DFT results

We ran HSE06 hybrid DFT on TiSi (Cmmm, no. 65) (+1% uniaxial strain along [001]) and found that its mean atomic volume is 14.4 Å3/atom. When Bi3O4Br (P4/mmm, no. 123) is calculated with MACE-MPA-0 (machine-learned potential), the lowest zone-center optical phonon frequency (negative if imaginary) is 48.09 cm^-1. When Cu2Pd6B (Fm-3m, no. 225) (+3% biaxial strain in the (001) plane) is calculated with DFT (PBEsol), the mean atomic volume is 13.7 Å3/atom. When Mn2AlGa (P4/mmm) is calculated with r2SCAN meta-GGA, the bulk elastic modulus is 119 GPa. When MgMnCl4 (P2/m) is calculated with r²SCAN+rVV10+SOC, the max. atomic spin moment ms is 4.521 Bohr magnetons and the magnitude of the largest atomic orbital magnetic moment is 0.001 Bohr magnetons. When BiInCs2Br6 (Fm-3m, no. 225) (+2% biaxial strain in the (001) plane, other dimensions held) is calculated with r2SCAN meta-GGA, the me* is 0.20 m0. When GaTlTe2 (I4/mcm, no. 140) is calculated with r2SCAN meta-GGA, the calculated lowest direct bandgap is 0.888 eV. When Cs3TeO3F3 (R3, no. 146) is calculated with SevenNet-l3i5 (machine-learned potential), the elastic constant C44 is 15.85 GPa, the polycrystalline Poisson's ratio ν (Hill average) is 0.343, the longitudinal acoustic velocity (polycrystalline average) is 2.969 km/s, the polycrystalline transverse sound velocity is 1.452 km/s and the ΘD (elastic) is 172.1 K. When Ag2BaGeSi (I4mm, no. 107) is calculated with DFT (PBEsol), the mean atomic volume is 21.6 Å3/atom. We ran SevenNet-l3i5 (machine-learned potential) on Al4CN2S (I-42m, no. 121) and found that its formation energy is -0.90 eV per atom. When AuNi2 (P-3m1, no. 164) is calculated with r2SCAN meta-GGA, the DOS within ~0.2 eV of EF is 0.962 states/eV per atom, the mean Fermi speed is 3.378 10⁵ m/s, the spin polarization near the Fermi level is -68.65 %, the VRH shear modulus G is 55.21 GPa, the E_Hill is 150.2 GPa and the elastic constant C11 is 266.7 GPa. When Ta3WCo8 (R3m) (no spin) is calculated with HSE06 hybrid DFT, the calculated band gap is 0.00 eV.